{"compound": "Ru(0001), with a quarter layer of O in hcp hollows (2×2)", "system": "F atom (bonded to Ta; one of 4 alike) of intact adsorbed TaF5, coverage 0.99 per nm²", "method": "r2SCAN ΔSCF on r2SCAN+rVV10 geometries", "remark": "its lab check passed, but had no case like this", "F 1s core-level binding energy (CLBE, Fermi-level reference, aligned to one measured peak) [eV]": 684.55}
{"compound": "a free-standing (001) film of 6 cation layers cut from non-polar orthorhombic (Pbcn) HfO2", "system": "indexed on a 4.9 × 5.7 × 5.2 Å cell, with 1 H2O taken up on each face per 28 Å² cell", "method": "one-shot HSE06 on r2SCAN+rVV10 orbitals and geometries", "remark": "not checked against measurements; sensitive to the arrangement of H", "ΔIP vs. bare film (bulk VBM reference, mean of both surfaces) [eV]": -0.93}
{"compound": "4H-SiC", "space_group": "P63mc", "system": "N–vacancy complex (N_C–V_C), in its lowest form at each charge", "method": "r²SCAN", "remark": "not checked against measurements", "min eig(Pij), elastic dipole tensor, q = -1, EF − E_VBM = 0 (positive for expansion) [eV]": -26.1, "elastic dipole P_mid (intermediate eigenvalue, positive for outward expansion of the crystal), charge -1, EF = VBM [eV]": 2.5, "largest eigenvalue of the defect force-dipole tensor at charge -1, with the Fermi level at the valence band edge (positive when the defect expands the lattice) [eV]": 17.3}
{"compound": "the gas-phase reaction SiH3N(CH3)2 → SiHN(CH3)2 + H2", "method": "PBE0-D3(BJ)", "remark": "not checked against measurements", "enthalpy of reaction at 298 K [kJ/mol]": 156.1, "ΔS_reaction (T = 298 K, P = 1 bar) [J/(mol K)]": 110}
{"compound": "amorphous InGaZnO4 with a low mass density of 5.53 g cm⁻³", "system": "O atom (bonded to 1 In, 2 Ga and 1 Zn; 3.70 Å from the defect) at interstitial H (charge +1; as a hydroxyl; nearest metals In at 2.6 Å, In at 2.6 Å, In at 2.7 Å, Ga at 2.8 Å and Ga at 2.8 Å)", "method": "r²SCAN", "remark": "not checked against measurements; a learned potential made the glass; includes a lasting rearrangement of the glass; without the cell's charged background, about 0.2 eV higher per unit of positive charge; with the core hole its sign may differ", "O 1s BE shift (initial state only) vs. mean O BE of the defect-free film [eV]": 1.17, "O 1s binding energy shift without final-state effects, relative to the same atom in the absence of the defect [eV]": 0.02}
{"compound": "gas-phase reaction Si(CH3)3(NHSi(CH3)3) + SiF(OSiH3)3 → SiF(CH3)3 + Si(CH3)3(NHSi(OSiH3)3)", "system": "second reactant: a molecular model of a fluoride; surface modeled: silica", "method": "PBE0-D3(BJ)//ωB97X-D3(BJ)", "remark": "not checked against measurements", "ΔH_rxn at 298 K [kJ/mol]": -22.2}
{"compound": "In-Ga-Zn oxide (amorphous, 2:1:1 metal atomic ratio)", "system": "O atom (of a hydroxyl; neighbours Zn at 2.10 Å (which has 4 O), In at 2.21 Å (5 O), In at 2.28 Å (5 O); H at 1.007 Å; 1.01 Å from the defect) at interstitial H (charge +1; as a hydroxyl; nearest metals Ga at 2.5 Å, Zn at 2.6 Å, In at 2.7 Å, Zn at 2.8 Å and In at 3.0 Å)", "method": "LAK ΔSCF on r2SCAN geometries", "remark": "a learned potential made the glass; includes a lasting rearrangement of the glass; without the cell's charged background, about 0.2 eV higher per unit of positive charge", "ΔEB(O 1s) with respect to the pristine-film O average [eV]": 1.24}
{"compound": "a shorted capacitor of polar (Pca21) Hf0.5Zr0.5O2 (001) between Mo(110) electrodes", "system": "8 cation planes thick, ordered alloy, bcc Mo strained to fit the film, abrupt single-domain model, polarization counted from cubic fluorite, polarized from bottom to top, with one O vacancy in the outermost layer at the top interface, one per 79 Å², neutral cell", "method": "r2SCAN+rVV10", "remark": "not checked against measurements", "vacancy formation energy E_f (O2 reference at 0 K, no correction) [eV]": 4.32, "Bader electron transfer from the defect to the bottom electrode atoms": -0.02, "electron donation from the defect to the top electrode (TE) atoms by Bader partitioning": 0.92}
{"compound": "Ta", "space_group": "Im-3m", "system": "free-standing 1.24 nm diameter [111] nanowire, 19 atoms per repeat, 300 K, current along the wire", "method": "r²SCAN", "remark": "not checked against measurements; magnetic here, unlike the bulk, perhaps spuriously; functionals differ widely on its moments", "ballistic conductance at E − EF = -0.2 eV [G₀]": 11.3, "ballistic conductance at E − EF = -0.1 eV [G₀]": 10.9, "ballistic conductance at E − EF = +0.1 eV [G₀]": 11.3, "ballistic conductance at E − EF = +0.2 eV [G₀]": 10.5}
{"compound": "gas-phase reaction Hf(MeCp)2(CH3)2 + cyclo[OSiH2OSiH2] → Hf(OSiH2OSiH2CH3)(MeCp)2(CH3)", "system": "second reactant: a molecular model of a siloxane ring of two Si; surface modeled: silica", "method": "ωB97X-D3(BJ)", "298 K reaction entropy at 1 bar [J/(mol K)]": -150.4, "vibrational zero-point term in ΔrH [kJ/mol]": 6.3}
{"compound": "the product complex of the gas-phase reaction Hf(CH3O)3Cp + HOSiH2OSiH2OH → Hf(OSiH2OSiH2OH)(CH3O)2Cp + CH3OH", "system": "singlet; second reactant: a molecular model of a pair of neighbouring silanols; surface modeled: silica", "method": "ωB97X-D3(BJ)", "H–O distance (bond formed in the reaction) [Å]": 0.97, "Mayer bond order (MBO) of the H–O bond created during the reaction": 0.93}
{"compound": "rutile TiO2", "system": "(001) film at -3% biaxial strain, space group P42/mnm, the ideal rutile cell's axes a ≤ b", "method": "LDA", "remark": "the same calculation in r2SCAN+rVV10 missed its lab check; r2SCAN+rVV10 missed a lab check of how strain shifts anatase's soft mode; undoped rutile TiO2 comes out much too soft", "soft phonon frequency for polarization along a [cm⁻¹]": 150, "soft phonon frequency for polarization along b [cm⁻¹]": 150, "wavenumber of the soft transverse optical phonon polarised along c [cm⁻¹]": 160, "soft-mode fraction of the ionic dielectric constant along a": 0.94, "soft-mode fraction of the ionic dielectric constant along b": 0.94, "fraction of the c-axis ionic permittivity due to the soft mode": 1}
{"compound": "wurtzite GaN containing 25 at.% ytterbium relative to total cations", "system": "stress-free, one quasi-random Ga36Yb12N48 cell, single domain", "method": "r2SCAN+rVV10", "remark": "not checked against measurements", "e33 [C m⁻²]": 1.60, "e31 [C m⁻²]": -0.59, "e15 [C m⁻²]": -0.31, "piezoelectric modulus e31,f of a laterally clamped film [C m⁻²]": -1.34}
{"compound": "quartz (SiO2)", "space_group": "P3221", "system": "C–Sn complex (C_Si–Sn_Si), charge 0, C1 symmetry, local vibrational mode: the 3rd highest of 5, in a phonon gap", "method": "PBEsol at r2SCAN's lattice", "remark": "its lab check passed, but had no case like this; the structure may be metastable in r2SCAN", "harmonic wavenumber [cm⁻¹]": 975}
{"compound": "reaction HfI4(g) + SiH4(g) → Hf(SiH3)I3(g) + HI(g)", "method": "PBE0-D3(BJ)//ωB97X-D3(BJ)", "remark": "not checked against measurements; the saddle lies below the separated products", "activation enthalpy at 298 K relative to the separated reactants on the singlet surface [kJ/mol]": 177.0}
{"compound": "Si(110) surface with all other sites capped by H", "system": "band of the bend of SiH bonded to three Si (4 modes per cell) at the reacting site after the step Cl* + H* → HCl(g) (at two bonded surface atoms (Si-Cl and Si-H)), 1.3 nm² cell", "method": "r2SCAN+rVV10", "remark": "the product may have lower forms", "harmonic vibrational frequency (intensity-weighted average) [cm⁻¹]": 626, "harmonic band position after H → D exchange [cm⁻¹]": 468}